Computed values

SiBiP in P3m1 was studied in HSE, where its computed band gap equals 0.00 eV.
Cs2PaOBr5 in I4mm was studied in HSE, where its computed band gap equals 4.40 eV.
NbSbO4 in Cm was studied in HSE, where its computed band gap equals 3.57 eV. Experiment gives NbSbO4 (Pna21) a band gap of 3.12 eV (powder).
RbKSn2Bi2 in P3m1 was studied in HSE, where its computed band gap equals 0.15 eV.
YCuZnAs2 in P3m1 was studied in HSE, where its computed band gap equals 0.46 eV.
K2TiI4Cl2 in C2/m was studied in HSE, where its computed band gap equals 1.72 eV.
RbTlAg2Cl4 in I222 was studied in HSE, where its computed band gap equals 2.96 eV.
Within HSE, Na3CrCl6 in P-31c is found to have a computed band gap of 4.35 eV.